[DD-PBE0 on HSE06 geometries] Si-I, silicon self-interstitial (Si_i), charge -1, spin 1/2, about C2v symmetry, nucleus: Si with 4 Si at 2.36 Å, 5.37 Å from the atom with the most spin, mean of 4 alike (remark: probably depends on the cell's size; sensitive to the k-mesh): net spin on the atom (in its Voronoi cell) = 0.003 electrons